ordered In$_{0.25}$Ga$_{0.75}$P$_{0.5}$Sb$_{0.5}$ (space group P$\bar{4}$m2, #115) | DFT-PBEsol | volume: 25.4 Å³ per atom
Gd$_3$GaC (space group Pm$\bar{3}$m, #221) | WC | mean density of states in a window of roughly ±0.2 eV centred on E$_F$: 0.525 states/eV per atom | spin polarization ratio near the Fermi energy: -17.13 % | largest atomic spin magnetic moment: 6.947 μ_B
ordered In$_{0.5}$Ga$_{0.25}$Al$_{0.25}$Sb (space group I$\bar{4}$, #82) | HISS+SOC | computed energy gap: 0.89 eV
Cd5ZnS2Te4 (space group P3m1) | DFT-r2SCAN | min. optical phonon freq. at Γ (imag. as negative): 19.30 cm-1
Nb5Pd (space group Cmmm), +1% biaxial strain in the (010) plane | DFT-HSE06 | volume: 17.4 Å³ per atom
CsK$_2$Cl$_3$ (space group P$\bar{3}$m1, #164), on the lattice of CsK2Br3 | DFT-HSE06 | computed energy gap: 5.82 eV
In5As3S2O (space group Pmm2) | HSE12 | volume: 28.0 Å³ per atom
Al$_2$Ni$_3$In (space group R$\bar{3}$m, #166) | DFT-r2SCAN | mean density of states in a window of roughly ±0.2 eV centred on E$_F$: 0.420 states/eV per atom | polarization-averaged intraband plasma energy: 4.330 eV | in-plane Drude plasma frequency: 3.091 eV | intraband plasma energy for polarisation parallel to the c axis: 6.093 eV | bulk resistivity × MFP, directional mean: 15.67 10⁻¹⁶ Ω m² | bulk resistivity × MFP, basal plane: 29.37 10⁻¹⁶ Ω m²